Calculated properties

Q: What does r²SCAN give for YTh3Cr8Al6C6 (Cm)?
A: The density is 6.75 g/cm³, the energy above competing phases is 27 meV/atom, the cohesive energy is 5.17 eV/atom and the states at Fermi level is 0.25 per eV per atom.

Task: estimate the r²SCAN result for Th2TiNbSb2 (Immm).
Answer: density 9.26 g/cm³, cohesive energy 5.32 eV/atom and states at Fermi level 0.646 per eV per atom

Q: What does r²SCAN give for YThCrCoSi4 (Pmmn)?
A: The density is 6.46 g/cm³, the energy above competing phases is 3 meV/atom, the cohesive energy is 5.30 eV/atom and the states at Fermi level is 0.34 per eV per atom.

Task: estimate the r2SCAN+rVV10 result for GaAlS3 (C2/m) (NM calculation).
Answer: density 3.41 g/cm³ and cohesive energy 4.16 eV/atom

Q: What does r2SCAN+U give for SrGdMnGeO6 (P21)?
A: The density is 6.81 g/cm³ and the energy above competing phases is 53 meV/atom.

Task: estimate the r²SCAN result for KAl2TaO6 (C2/m) (NM calculation).
Answer: density 4.66 g/cm³ and cohesive energy 6.36 eV/atom

Q: What does r2SCAN+rVV10 give for SbSiTe4 (P-1)?
A: The density is 5.58 g/cm³, the energy above competing phases is 24 meV/atom, the cohesive energy is 3.03 eV/atom and the states at Fermi level is 0.10 per eV per atom.

Q: What does r²SCAN give for CoAl2 (P4/mmm)?
A: The density is 4.27 g/cm³, the cohesive energy is 4.33 eV/atom and the states at Fermi level is 0.446 per eV per atom.

Q: What does r2SCAN+rVV10 give for Zr2SiSe6 (P-1)?
A: The density is 4.81 g/cm³, the energy above competing phases is 44 meV/atom and the cohesive energy is 4.84 eV/atom.

Task: estimate the r²SCAN result for PdV2S6 (P-31m).
Answer: density 3.84 g/cm³, energy above competing phases 113 meV/atom, cohesive energy 4.16 eV/atom and states at Fermi level 0.12 per eV per atom

Task: estimate the r2SCAN+rVV10 result for InSbSe3 (Fdd2).
Answer: density 5.62 g/cm³ and cohesive energy 3.19 eV/atom
When InSbSe3 (α, orthorhombic) is measured, the density is 6.16 g/cm³.

Task: estimate the r2SCAN+rVV10 result for Fe2ScSbS5 (P-1).
Answer: density 3.63 g/cm³, energy above competing phases 63 meV/atom and cohesive energy 4.48 eV/atom